Relaxed structures from a DFT study of Ti substituting for Ru at the coincidence interface of RuAl(110) with Ta-terminated WC-type TaN(0001)

They can include metastable forms and reference structures, such as a clean host or a free molecule. Learned potentials proposed many of the starting structures, and made any amorphous part.

A periodic cell (Al72N60Ru71Ta80Ti), relaxed in r2SCAN with the first 64 atoms held:
284
Lattice="5.9655 8.4365 0 -11.931 8.4365 0 0.6049 -0.4314 24.0188" pbc="T T T"
Ru -0.198 3.877 0.05
Ru 2.674 3.873 0.046
Ru -9.371 7.977 0.029
Ru 2.785 8.096 0.05
Ru 5.657 8.091 0.046
Ru -6.388 12.195 0.029
Ru -3.021 3.96 0.136
Ru -6.536 7.944 0.085
Ru -0.039 8.178 0.136
Ru -3.553 12.163 0.085
Al -7.869 5.762 0.229
Al -4.887 9.981 0.229
Al 1.196 1.733 0.281
Al -4.742 5.963 0.293
Al 4.179 5.951 0.281
Al -1.648 6.105 0.28
Al -1.759 10.181 0.293
Al 1.334 10.323 0.28
Al -1.744 1.773 0.514
Al 1.239 5.992 0.514
Al -7.832 10.123 0.498
Al -4.849 14.341 0.498
N -7.121 5.087 20.329
N -4.138 9.305 20.329
N 0.288 2.91 20.411
N 2.993 4.179 20.408
N -2.124 4.574 20.388
N 0.577 5.854 20.417
N -4.454 6.329 20.361
N -9.497 6.762 20.38
N 3.271 7.128 20.411
N -1.829 7.568 20.38
N -6.803 8.029 20.374
N 5.976 8.397 20.408
N 0.858 8.792 20.388
N -9.223 9.69 20.395
N 3.56 10.072 20.417
N -1.472 10.547 20.361
N -6.514 10.981 20.38
N 1.154 11.786 20.38
N -3.82 12.247 20.374
N -6.24 13.908 20.395
Ta -5.48 4.962 21.841
Ta -7.744 6.663 21.811
Ta -5.074 7.925 21.828
Ta -2.498 9.18 21.841
Ta -4.761 10.881 21.811
Ta -2.091 12.143 21.828
Ta -0.699 1.495 21.908
Ta 2.005 2.802 21.868
Ta -3.192 3.158 21.86
Ta -0.463 4.375 21.855
Ta 2.284 5.713 21.908
Ta -2.798 6.119 21.855
Ta 4.987 7.02 21.868
Ta -0.21 7.376 21.86
Ta -10.173 8.265 21.854
Ta 2.52 8.593 21.855
Ta -7.499 9.578 21.879
Ta 0.185 10.337 21.855
Ta -7.19 12.484 21.854
Ta -4.517 13.796 21.879
Ru -2.602 7.623 24.012
Ru 0.381 11.841 24.012
Al -4.743 8.027 2.226
Al -4.746 3.882 2.289
Ru -6.279 5.937 2.279
Ru -3.239 5.967 2.318
Al -10.749 8.019 2.323
Al -7.832 8.032 2.345
Al -1.76 8.103 2.284
Al 4.167 8.093 2.324
Ru -6.26 10.117 2.332
Ru -3.295 10.163 2.28
Ru -0.26 10.189 2.319
Al -7.768 12.236 2.338
Al -1.788 12.245 2.269
Ru -3.282 14.332 2.339
Ru -0.247 1.738 2.411
Al -1.715 3.861 2.388
Al 1.207 3.879 2.358
Ru 2.733 5.95 2.409
Ru -0.289 5.992 2.385
Al 1.263 8.079 2.386
Ru -9.31 10.172 2.391
Ru 2.69 10.211 2.383
Al -4.839 12.253 2.364
Ru -6.326 14.386 2.389
Ru -6.2 8.039 4.329
Ru -3.269 3.853 4.442
Al -7.746 5.94 4.447
Al -4.76 5.932 4.435
Ru -9.264 8.049 4.429
Ru -3.267 8.054 4.404
Ru -0.288 8.072 4.447
Ru 5.629 8.065 4.399
Al -1.788 10.168 4.435
Ru -6.275 12.267 4.442
Ru -3.269 12.273 4.417
Ru -0.296 12.273 4.413
Al 1.19 1.738 4.547
Al -1.786 1.756 4.511
Ru 2.688 3.833 4.468
Ru -0.285 3.861 4.482
Al 4.166 5.947 4.54
Al -1.782 5.961 4.504
Al 1.205 5.962 4.513
Ru 2.686 8.079 4.477
Al -7.748 10.155 4.46
Al -4.757 10.168 4.452
Al 1.196 10.185 4.503
Al -4.774 14.378 4.474
Al -7.593 8.049 6.292
Al -10.874 8.072 6.407
Al -4.762 3.827 6.542
Al -4.774 8.047 6.512
Al -1.786 8.047 6.545
Al -4.757 12.288 6.5
Al -1.798 12.274 6.535
Ru -0.312 1.76 6.619
Al 1.204 3.839 6.576
Al -1.801 3.858 6.596
Ru -6.263 5.925 6.558
Ru -3.287 5.947 6.588
Ru -0.288 5.959 6.625
Ru 2.676 5.964 6.619
Al 1.19 8.071 6.603
Al 4.173 8.069 6.56
Ru -6.254 10.166 6.568
Ru -3.281 10.152 6.555
Ru -0.306 10.159 6.589
Ru 2.69 10.177 6.624
Al -7.753 12.275 6.558
Ru -6.248 14.389 6.587
Ru -9.215 10.03 6.702
Ru -3.269 14.533 6.695
Ti -9.12 8.056 8.414
Al -4.846 5.913 8.645
Ru -6.473 8.048 8.627
Ru -6.207 12.292 8.646
Ru -3.33 12.262 8.632
Al 1.179 1.85 8.697
Ru -3.307 3.833 8.743
Ru -0.29 3.904 8.725
Ru 2.693 3.882 8.678
Al -7.683 5.777 8.71
Al -1.819 5.932 8.746
Al 4.241 5.982 8.667
Ru -3.306 8.008 8.664
Ru -0.327 8.049 8.743
Ru 2.724 8.089 8.726
Ru 5.742 8.1 8.66
Al -4.787 10.13 8.672
Al -1.864 10.127 8.65
Al 1.199 10.119 8.749
Al -7.659 10.316 8.726
Ru -0.279 12.183 8.676
Al -4.808 14.351 8.732
Al -1.765 1.778 8.765
Al 1.219 6.001 8.763
Al -4.88 8.015 10.49
Al -1.857 12.201 10.525
Al -10.706 8.108 10.562
Al -7.718 12.336 10.553
Al -1.785 3.871 10.749
Al 1.214 8.075 10.742
Al -4.876 3.642 10.796
Al 1.317 4.005 10.767
Al -1.922 7.872 10.785
Al -7.71 8.059 10.847
Al 4.324 8.208 10.754
Al -4.747 12.277 10.755
Ru -0.055 1.868 10.93
Ru -3.571 5.853 10.923
Ru 2.934 6.079 10.915
Ru -0.567 10.043 10.933
Ru -6.391 5.841 10.998
Ru -0.242 5.952 11.043
Ru -3.409 10.069 10.981
Ru -9.153 10.18 10.964
Ru -6.271 10.212 10.988
Ru 2.761 10.153 11.044
Ru -6.161 14.418 11
Ru -3.286 14.445 10.959
Ta -5.123 7.897 13.142
Ta -0.807 1.466 13.22
Ta 1.928 2.688 13.203
Ta -3.09 3.262 13.215
Ta -0.413 4.419 13.206
Ta -5.358 4.965 13.225
Ta 2.18 5.68 13.214
Ta -2.687 6.222 13.203
Ta -7.789 6.58 13.203
Ta 4.902 6.914 13.214
Ta -0.109 7.479 13.211
Ta -10.242 8.254 13.163
Ta 2.571 8.64 13.206
Ta -2.378 9.188 13.221
Ta -7.541 9.569 13.197
Ta 0.299 10.438 13.211
Ta -4.802 10.811 13.187
Ta -2.13 12.107 13.157
Ta -7.258 12.478 13.165
Ta -4.553 13.782 13.182
N -6.836 8.014 14.643
N -4.128 9.296 14.648
N -6.548 10.943 14.646
N -3.852 12.232 14.644
N -3.566 15.157 14.647
N 0.264 2.88 14.679
N -4.735 3.388 14.713
N 2.964 4.17 14.657
N -2.068 4.627 14.691
N -7.108 5.074 14.655
N 0.556 5.868 14.684
N -4.417 6.341 14.653
N 3.243 7.099 14.683
N -1.754 7.606 14.707
N 5.948 8.387 14.657
N 0.913 8.844 14.693
N -9.255 9.669 14.654
N 3.538 10.086 14.688
N -1.432 10.555 14.658
N -6.27 13.889 14.653
Ta -0.706 1.501 16.102
Ta 1.981 2.776 16.088
Ta -3.071 3.215 16.104
Ta -0.399 4.46 16.101
Ta -5.443 4.925 16.089
Ta 2.276 5.719 16.101
Ta -2.762 6.182 16.092
Ta -7.836 6.608 16.072
Ta 4.963 6.993 16.091
Ta -0.089 7.433 16.102
Ta -5.144 7.88 16.055
Ta -10.242 8.265 16.068
Ta 2.583 8.678 16.102
Ta -2.461 9.143 16.086
Ta -7.547 9.546 16.076
Ta 0.221 10.399 16.095
Ta -4.853 10.827 16.068
Ta -2.161 12.098 16.059
Ta -7.26 12.484 16.069
Ta -4.564 13.764 16.074
N 0.295 2.91 17.542
N 2.985 4.185 17.535
N -2.084 4.613 17.538
N -7.141 5.06 17.507
N 0.596 5.867 17.544
N -4.457 6.329 17.515
N 3.277 7.128 17.543
N -1.78 7.578 17.531
N -6.837 8.017 17.509
N 5.968 8.404 17.535
N 0.899 8.83 17.538
N -4.159 9.279 17.505
N -9.237 9.677 17.524
N 3.58 10.085 17.544
N -1.474 10.546 17.516
N -6.552 10.956 17.514
N 1.204 11.796 17.533
N -3.856 12.236 17.508
N -6.254 13.895 17.524
N -3.569 15.174 17.515
Ta -7.831 6.616 18.942
Ta -5.144 7.881 18.943
Ta -4.848 10.834 18.941
Ta -2.162 12.099 18.944
Ta -0.701 1.505 18.997
Ta 1.992 2.782 18.977
Ta -3.088 3.194 18.978
Ta -0.405 4.459 18.983
Ta -5.451 4.919 18.955
Ta 2.281 5.724 18.997
Ta -2.779 6.162 18.966
Ta 4.974 7 18.977
Ta -0.106 7.412 18.977
Ta -10.229 8.283 18.966
Ta 2.577 8.677 18.983
Ta -2.468 9.137 18.954
Ta -7.534 9.562 18.97
Ta 0.203 10.38 18.967
Ta -7.246 12.502 18.966
Ta -4.552 13.78 18.97

A periodic cell (Al72N60Ru71Ta80Ti), relaxed in r2SCAN with the first 64 atoms held:
284
Lattice="5.9655 8.4365 0 -11.931 8.4365 0 0.6049 -0.4314 24.0188" pbc="T T T"
Ru -0.198 3.877 0.05
Ru 2.674 3.873 0.046
Ru -9.371 7.977 0.029
Ru 2.785 8.096 0.05
Ru 5.657 8.091 0.046
Ru -6.388 12.195 0.029
Ru -3.021 3.96 0.136
Ru -6.536 7.944 0.085
Ru -0.039 8.178 0.136
Ru -3.553 12.163 0.085
Al -7.869 5.762 0.229
Al -4.887 9.981 0.229
Al 1.196 1.733 0.281
Al -4.742 5.963 0.293
Al 4.179 5.951 0.281
Al -1.648 6.105 0.28
Al -1.759 10.181 0.293
Al 1.334 10.323 0.28
Al -1.744 1.773 0.514
Al 1.239 5.992 0.514
Al -7.832 10.123 0.498
Al -4.849 14.341 0.498
N -7.121 5.087 20.329
N -4.138 9.305 20.329
N 0.288 2.91 20.411
N 2.993 4.179 20.408
N -2.124 4.574 20.388
N 0.577 5.854 20.417
N -4.454 6.329 20.361
N -9.497 6.762 20.38
N 3.271 7.128 20.411
N -1.829 7.568 20.38
N -6.803 8.029 20.374
N 5.976 8.397 20.408
N 0.858 8.792 20.388
N -9.223 9.69 20.395
N 3.56 10.072 20.417
N -1.472 10.547 20.361
N -6.514 10.981 20.38
N 1.154 11.786 20.38
N -3.82 12.247 20.374
N -6.24 13.908 20.395
Ta -5.48 4.962 21.841
Ta -7.744 6.663 21.811
Ta -5.074 7.925 21.828
Ta -2.498 9.18 21.841
Ta -4.761 10.881 21.811
Ta -2.091 12.143 21.828
Ta -0.699 1.495 21.908
Ta 2.005 2.802 21.868
Ta -3.192 3.158 21.86
Ta -0.463 4.375 21.855
Ta 2.284 5.713 21.908
Ta -2.798 6.119 21.855
Ta 4.987 7.02 21.868
Ta -0.21 7.376 21.86
Ta -10.173 8.265 21.854
Ta 2.52 8.593 21.855
Ta -7.499 9.578 21.879
Ta 0.185 10.337 21.855
Ta -7.19 12.484 21.854
Ta -4.517 13.796 21.879
Ru -2.602 7.623 24.012
Ru 0.381 11.841 24.012
Al -4.731 3.885 2.287
Ru -6.28 5.927 2.285
Ru -3.237 5.976 2.319
Al -10.786 8.018 2.294
Al -7.805 8.029 2.348
Al -4.783 8.023 2.256
Al -1.727 8.107 2.256
Ru -6.261 10.123 2.336
Ru -3.295 10.149 2.279
Ru -0.254 10.203 2.318
Al -7.774 12.235 2.334
Al -1.798 12.244 2.272
Ru -3.283 14.338 2.332
Ru -0.246 1.745 2.409
Al -1.722 3.864 2.388
Al 1.216 3.882 2.357
Ru -0.284 5.988 2.384
Ru 2.739 5.962 2.409
Al 1.263 8.085 2.387
Al 4.195 8.095 2.352
Ru -9.311 10.166 2.387
Ru 2.697 10.206 2.385
Al -4.827 12.247 2.369
Ru -6.326 14.373 2.39
Ru -3.223 8.055 4.346
Al -7.753 5.932 4.446
Al -4.758 5.95 4.439
Ru -9.316 8.046 4.357
Ru -6.247 8.037 4.404
Ru -0.276 8.072 4.449
Al -1.772 10.176 4.435
Ru -6.279 12.249 4.445
Ru -3.268 12.257 4.417
Ru -0.279 12.284 4.415
Al -1.773 1.749 4.514
Al 1.187 1.755 4.541
Ru 2.7 3.845 4.461
Ru -3.27 3.853 4.452
Ru -0.285 3.861 4.474
Al -1.769 5.954 4.505
Al 1.212 5.963 4.513
Al 4.178 5.955 4.541
Ru 2.698 8.079 4.477
Ru 5.671 8.063 4.453
Al -7.755 10.147 4.457
Al -4.756 10.147 4.453
Al 1.205 10.184 4.504
Al -4.776 14.352 4.467
Al -7.902 8.041 6.29
Al -4.615 8.042 6.369
Al -1.772 8.05 6.542
Al -10.718 8.068 6.539
Al -4.772 12.248 6.501
Al -1.77 12.274 6.531
Ru -0.292 1.746 6.622
Al -4.769 3.843 6.555
Al -1.773 3.849 6.598
Al 1.202 3.856 6.564
Ru -3.268 5.928 6.588
Ru -0.278 5.964 6.626
Ru 2.69 5.972 6.622
Al 1.2 8.075 6.603
Al 4.19 8.074 6.567
Ru -9.215 10.182 6.587
Ru -3.27 10.158 6.557
Ru -0.291 10.164 6.586
Ru 2.7 10.182 6.624
Al -7.733 12.283 6.563
Ru -6.235 14.396 6.584
Ru -3.275 14.366 6.568
Ru -6.269 6.069 6.674
Ru -6.264 10.004 6.689
Ti -6.376 8.044 8.382
Ru -9.028 8.057 8.623
Ru -6.203 12.281 8.637
Ru -3.325 12.252 8.639
Al 1.279 1.761 8.663
Ru -3.275 3.799 8.742
Ru -0.256 3.873 8.727
Ru 2.684 3.918 8.68
Al -7.821 5.796 8.716
Al -4.753 5.824 8.686
Al -1.795 5.918 8.749
Al 4.261 5.983 8.667
Ru -3.348 8.005 8.657
Ru -0.324 8.051 8.743
Ru 2.729 8.093 8.728
Ru 5.708 8.097 8.669
Al -1.845 10.126 8.65
Al 1.189 10.13 8.746
Al -4.717 10.193 8.718
Al -7.795 10.323 8.731
Ru -0.29 12.217 8.678
Al -4.733 14.417 8.686
Al -1.737 1.764 8.763
Al 1.214 6.012 8.765
Al -4.845 8.008 10.534
Al -10.635 8.104 10.505
Al -1.841 12.216 10.537
Al -7.699 12.354 10.542
Al -1.749 3.852 10.748
Al 1.219 8.083 10.742
Al -4.868 3.646 10.787
Al 1.329 4.01 10.781
Al -1.916 7.878 10.774
Al -7.741 8.066 10.827
Al 4.341 8.217 10.769
Al -4.755 12.284 10.756
Ru -0.02 1.845 10.913
Ru -3.532 5.83 10.943
Ru 2.946 6.094 10.923
Ru -0.559 10.05 10.93
Ru -6.361 5.884 10.961
Ru -0.234 5.958 11.043
Ru -3.396 10.082 10.994
Ru -9.13 10.224 10.998
Ru -6.259 10.187 10.97
Ru 2.769 10.159 11.047
Ru -6.142 14.437 10.988
Ru -3.268 14.412 10.982
Ta -10.243 8.254 13.146
Ta -0.806 1.471 13.207
Ta 1.923 2.697 13.215
Ta -3.093 3.271 13.21
Ta -0.414 4.426 13.21
Ta -5.364 4.975 13.218
Ta 2.177 5.689 13.214
Ta -2.684 6.232 13.218
Ta -7.787 6.58 13.196
Ta 4.903 6.91 13.212
Ta -0.109 7.484 13.211
Ta -5.124 7.893 13.158
Ta 2.571 8.643 13.206
Ta -2.377 9.188 13.226
Ta -7.539 9.566 13.196
Ta 0.296 10.448 13.21
Ta -4.807 10.803 13.187
Ta -2.142 12.103 13.162
Ta -7.268 12.476 13.159
Ta -4.558 13.776 13.184
N -6.839 8.014 14.647
N 5.945 8.388 14.648
N -6.552 10.942 14.646
N -3.857 12.231 14.646
N -3.568 15.158 14.641
N 0.259 2.884 14.681
N -4.736 3.393 14.71
N 2.96 4.17 14.656
N -2.071 4.631 14.694
N -7.112 5.077 14.655
N 0.554 5.871 14.686
N -4.418 6.34 14.657
N 3.242 7.102 14.681
N -1.753 7.61 14.715
N 0.913 8.849 14.692
N -4.129 9.297 14.652
N -9.257 9.668 14.652
N 3.538 10.089 14.683
N -1.434 10.556 14.661
N -6.274 13.888 14.652
Ta -0.708 1.502 16.098
Ta 1.978 2.776 16.091
Ta -3.072 3.217 16.102
Ta -0.401 4.462 16.102
Ta -5.445 4.926 16.088
Ta 2.275 5.721 16.101
Ta -2.763 6.183 16.097
Ta -7.838 6.609 16.07
Ta 4.962 6.995 16.089
Ta -0.089 7.436 16.103
Ta -5.146 7.881 16.06
Ta -10.245 8.266 16.063
Ta 2.582 8.681 16.101
Ta -2.462 9.144 16.09
Ta -7.55 9.546 16.076
Ta 0.221 10.402 16.095
Ta -4.856 10.828 16.069
Ta -2.162 12.099 16.061
Ta -7.262 12.485 16.067
Ta -4.567 13.765 16.073
N 0.293 2.911 17.543
N 2.984 4.186 17.535
N -2.085 4.613 17.539
N -7.142 5.061 17.507
N 0.596 5.868 17.544
N -4.458 6.329 17.517
N 3.276 7.129 17.542
N -1.78 7.579 17.534
N -6.84 8.018 17.51
N 5.967 8.404 17.533
N 0.898 8.832 17.539
N -4.16 9.28 17.507
N -9.239 9.677 17.524
N 3.579 10.086 17.543
N -1.475 10.547 17.517
N -6.554 10.957 17.514
N 1.203 11.798 17.532
N -3.857 12.236 17.509
N -6.255 13.896 17.523
N -3.571 15.175 17.513
Ta -7.832 6.616 18.942
Ta -5.145 7.881 18.944
Ta -4.849 10.835 18.942
Ta -2.162 12.099 18.944
Ta -0.702 1.506 18.996
Ta 1.991 2.782 18.977
Ta -3.089 3.194 18.978
Ta -0.406 4.46 18.983
Ta -5.451 4.919 18.955
Ta 2.281 5.724 18.997
Ta -2.78 6.162 18.968
Ta 4.974 7 18.977
Ta -0.106 7.413 18.978
Ta -10.23 8.283 18.965
Ta 2.577 8.678 18.983
Ta -2.469 9.137 18.955
Ta -7.535 9.562 18.97
Ta 0.203 10.381 18.967
Ta -7.247 12.502 18.966
Ta -4.552 13.78 18.969

A periodic cell (Al72N60Ru71Ta80Ti), relaxed in r2SCAN with the first 64 atoms held:
284
Lattice="5.9655 8.4365 0 -11.931 8.4365 0 0.6049 -0.4314 24.0188" pbc="T T T"
Ru -0.198 3.877 0.05
Ru 2.674 3.873 0.046
Ru -9.371 7.977 0.029
Ru 2.785 8.096 0.05
Ru 5.657 8.091 0.046
Ru -6.388 12.195 0.029
Ru -3.021 3.96 0.136
Ru -6.536 7.944 0.085
Ru -0.039 8.178 0.136
Ru -3.553 12.163 0.085
Al -7.869 5.762 0.229
Al -4.887 9.981 0.229
Al 1.196 1.733 0.281
Al -4.742 5.963 0.293
Al 4.179 5.951 0.281
Al -1.648 6.105 0.28
Al -1.759 10.181 0.293
Al 1.334 10.323 0.28
Al -1.744 1.773 0.514
Al 1.239 5.992 0.514
Al -7.832 10.123 0.498
Al -4.849 14.341 0.498
N -7.121 5.087 20.329
N -4.138 9.305 20.329
N 0.288 2.91 20.411
N 2.993 4.179 20.408
N -2.124 4.574 20.388
N 0.577 5.854 20.417
N -4.454 6.329 20.361
N -9.497 6.762 20.38
N 3.271 7.128 20.411
N -1.829 7.568 20.38
N -6.803 8.029 20.374
N 5.976 8.397 20.408
N 0.858 8.792 20.388
N -9.223 9.69 20.395
N 3.56 10.072 20.417
N -1.472 10.547 20.361
N -6.514 10.981 20.38
N 1.154 11.786 20.38
N -3.82 12.247 20.374
N -6.24 13.908 20.395
Ta -5.48 4.962 21.841
Ta -7.744 6.663 21.811
Ta -5.074 7.925 21.828
Ta -2.498 9.18 21.841
Ta -4.761 10.881 21.811
Ta -2.091 12.143 21.828
Ta -0.699 1.495 21.908
Ta 2.005 2.802 21.868
Ta -3.192 3.158 21.86
Ta -0.463 4.375 21.855
Ta 2.284 5.713 21.908
Ta -2.798 6.119 21.855
Ta 4.987 7.02 21.868
Ta -0.21 7.376 21.86
Ta -10.173 8.265 21.854
Ta 2.52 8.593 21.855
Ta -7.499 9.578 21.879
Ta 0.185 10.337 21.855
Ta -7.19 12.484 21.854
Ta -4.517 13.796 21.879
Ru -2.602 7.623 24.012
Ru 0.381 11.841 24.012
Al -4.734 3.883 2.289
Ru -6.278 5.935 2.279
Ru -3.239 5.975 2.314
Al -10.755 8.02 2.329
Al -4.77 8.026 2.267
Al -1.755 8.102 2.288
Ru -6.262 10.119 2.332
Ru -3.296 10.155 2.28
Ru -0.257 10.194 2.315
Al -7.771 12.238 2.33
Al -1.79 12.244 2.265
Ru -3.281 14.337 2.329
Ru -0.242 1.742 2.408
Al -1.719 3.864 2.39
Al 1.213 3.883 2.354
Ru -0.286 5.991 2.383
Ru 2.743 5.963 2.406
Al -7.816 8.032 2.358
Al 1.267 8.083 2.39
Al 4.195 8.101 2.356
Ru -9.307 10.166 2.389
Ru 2.696 10.209 2.384
Al -4.833 12.25 2.358
Ru -6.324 14.384 2.389
Al -7.761 5.936 4.424
Al -4.752 5.947 4.424
Ru -6.248 8.039 4.403
Ru -9.263 8.052 4.43
Ru -3.265 8.06 4.41
Ru -0.281 8.073 4.448
Al -4.767 10.152 4.442
Al -1.774 10.165 4.428
Ru -6.275 12.269 4.431
Ru -3.267 12.257 4.404
Ru -0.285 12.279 4.406
Al 1.192 1.745 4.535
Al -1.767 1.752 4.511
Ru -3.263 3.85 4.455
Ru 2.7 3.844 4.456
Ru -0.281 3.867 4.477
Al -1.783 5.966 4.495
Al 1.227 5.971 4.495
Al 4.176 5.964 4.534
Ru 2.703 8.089 4.482
Ru 5.68 8.063 4.457
Al -7.745 10.153 4.456
Al 1.201 10.186 4.5
Al -4.765 14.37 4.456
Al -4.763 3.842 6.546
Ru -6.287 5.935 6.506
Al -4.764 8.045 6.521
Al -1.771 8.049 6.55
Al -7.751 8.056 6.477
Ru -3.279 10.149 6.541
Al -4.764 12.267 6.483
Al -1.784 12.257 6.523
Ru -0.293 1.755 6.619
Al -1.779 3.864 6.609
Al 1.214 3.854 6.562
Ru -3.271 5.936 6.59
Ru -0.255 5.966 6.591
Ru 2.695 5.977 6.619
Al -10.719 8.076 6.553
Al 1.206 8.084 6.603
Al 4.192 8.081 6.571
Ru -9.211 10.181 6.572
Ru -6.254 10.161 6.559
Ru -0.292 10.164 6.587
Ru 2.703 10.198 6.631
Al -7.733 12.294 6.551
Ru -6.23 14.399 6.575
Ru -3.272 14.377 6.553
Al -4.906 5.978 8.528
Ru -9.174 8.055 8.624
Ru -6.325 8.069 8.613
Al -1.859 10.141 8.633
Ru -6.193 12.279 8.629
Ru -3.326 12.271 8.615
Al 1.282 1.748 8.65
Ru -0.247 3.861 8.71
Ru 2.704 3.884 8.667
Al -7.752 5.906 8.658
Al -1.69 5.953 8.662
Al 4.261 5.972 8.66
Ru -3.27 7.982 8.695
Ru -0.297 8.077 8.746
Ru 2.73 8.096 8.726
Ru 5.687 8.098 8.674
Al -4.766 10.129 8.662
Al -7.729 10.215 8.683
Al 1.21 10.15 8.745
Ru -0.282 12.227 8.665
Al -4.737 14.422 8.678
Al -1.765 1.787 8.76
Al 1.228 6 8.757
Ru -3.319 3.96 8.889
Al -10.658 8.073 10.523
Al -4.869 8.073 10.511
Al -1.86 12.234 10.508
Al -7.696 12.323 10.527
Al 1.238 8.068 10.75
Al -4.735 12.277 10.744
Al -1.601 3.736 10.773
Al 1.335 3.992 10.763
Ti -3.541 5.668 10.787
Al -1.886 7.866 10.792
Al -7.725 8.062 10.751
Al 4.312 8.214 10.768
Ru 0.001 1.799 10.907
Ru -6.267 5.866 10.944
Ru 2.954 6.068 10.91
Ru -0.6 10.019 10.933
Al 0.921 11.959 10.857
Ru -0.229 5.948 11.03
Ru -3.391 10.081 10.979
Ru -9.134 10.204 10.997
Ru -6.264 10.217 10.984
Ru -6.14 14.416 10.993
Ru -3.246 14.411 10.966
Ru 2.755 10.184 11.053
Ta -2.145 12.103 13.149
Ta -0.803 1.476 13.205
Ta 1.92 2.695 13.211
Ta -3.097 3.264 13.216
Ta -0.427 4.436 13.217
Ta -5.372 4.981 13.236
Ta 2.18 5.687 13.206
Ta -7.783 6.592 13.181
Ta 4.907 6.908 13.208
Ta -0.117 7.48 13.211
Ta -5.121 7.871 13.155
Ta -10.245 8.257 13.151
Ta 2.57 8.637 13.209
Ta -2.392 9.177 13.219
Ta -7.544 9.553 13.18
Ta 0.281 10.414 13.223
Ta -4.806 10.813 13.182
Ta -7.262 12.471 13.151
Ta -4.551 13.777 13.178
Ta -2.696 6.223 13.269
N 2.962 4.169 14.65
N -6.841 8.012 14.645
N 5.945 8.389 14.647
N -4.134 9.294 14.649
N -9.257 9.668 14.648
N -6.552 10.938 14.639
N -3.855 12.23 14.642
N -6.273 13.885 14.646
N -3.567 15.157 14.637
N 0.258 2.883 14.68
N -4.736 3.381 14.708
N -2.073 4.618 14.702
N -7.115 5.072 14.652
N 0.554 5.867 14.682
N -4.431 6.338 14.676
N 3.244 7.098 14.679
N -1.753 7.611 14.714
N 0.912 8.838 14.699
N 3.538 10.084 14.684
N -1.441 10.551 14.658
Ta -0.708 1.5 16.098
Ta 1.979 2.775 16.088
Ta -3.074 3.211 16.106
Ta -0.401 4.459 16.105
Ta -5.449 4.921 16.093
Ta 2.276 5.719 16.098
Ta -2.766 6.18 16.102
Ta -7.84 6.607 16.065
Ta 4.963 6.992 16.086
Ta -0.09 7.431 16.105
Ta -5.15 7.88 16.062
Ta -10.245 8.265 16.062
Ta 2.583 8.676 16.102
Ta -2.465 9.143 16.088
Ta -7.551 9.546 16.071
Ta 0.218 10.397 16.098
Ta -4.857 10.826 16.065
Ta -2.164 12.097 16.057
Ta -7.262 12.483 16.062
Ta -4.566 13.763 16.07
N 0.293 2.909 17.542
N 2.985 4.185 17.533
N -2.086 4.611 17.541
N -7.144 5.059 17.506
N 0.597 5.866 17.544
N -4.459 6.327 17.521
N 3.276 7.127 17.541
N -1.782 7.577 17.534
N -6.841 8.017 17.508
N 5.967 8.403 17.532
N 0.897 8.828 17.54
N -4.161 9.279 17.506
N -9.239 9.676 17.522
N 3.579 10.083 17.544
N -1.477 10.545 17.516
N -6.554 10.956 17.511
N 1.201 11.794 17.534
N -3.858 12.235 17.506
N -6.255 13.894 17.521
N -3.571 15.174 17.511
Ta -7.833 6.616 18.94
Ta -5.146 7.881 18.945
Ta -4.85 10.834 18.94
Ta -2.163 12.098 18.943
Ta -0.702 1.505 18.996
Ta 1.991 2.781 18.976
Ta -3.089 3.193 18.979
Ta -0.406 4.459 18.984
Ta -5.452 4.918 18.956
Ta 2.281 5.723 18.996
Ta -2.78 6.161 18.97
Ta 4.974 6.999 18.976
Ta -0.106 7.411 18.979
Ta -10.229 8.283 18.964
Ta 2.577 8.677 18.983
Ta -2.47 9.137 18.955
Ta -7.536 9.562 18.968
Ta 0.202 10.379 18.968
Ta -7.246 12.501 18.964
Ta -4.553 13.78 18.968
